Simulation summary

PBEsol gives RhYBC (P4/nmm, no. 129) a density of states within about 0.2 eV of the Fermi level of 0.404 states/eV per atom, a shear modulus (Hill average) of 77.37 GPa, a Young's modulus (Hill average) of 203.4 GPa, an elastic constant C11 of 269.8 GPa, an elastic constant C12 of 146.6 GPa and an elastic constant C13 of 119.7 GPa. r2SCAN predicts that YCaC₄ (Cmmm, no. 65) (uniaxial strain ∥ [001]: +2%) has a longest distance from Y to its first shell of neighbours of 2.766 Å and a mean transverse strain of -0.236 %. EV93 gives antiperovskite SnSr₃O a computed band gap of 0.00 eV. HSE12s gives CaSrNCl (R3m, no. 160) a computed smallest direct gap of 3.219 eV. r2SCAN predicts that Ir2Si3Ge (Pm) has a formation energy of -0.36 eV/atom. r2SCAN predicts that Ca3SiO (Imma) (-2% biaxial strain in the (001) plane) has an energy relative to the unstrained cell of 8.029 meV/atom and a mean in-plane stress, positive in tension of -3.189 GPa. r2SCAN predicts that AgCuBi (F-43m) has a volume of 21.0 Å³/atom. PBEsol predicts that CdPb3Sn2S6 (Pm) (at 6 GPa) has a lattice constant a of 5.654 Å, a lattice constant b of 3.943 Å, a lattice constant c of 11.93 Å, a density of 7.266 g/cm³, a mean distance to the nearest neighbour of 2.751 Å and a shortest distance from Sn to its first shell of neighbours of 2.707 Å.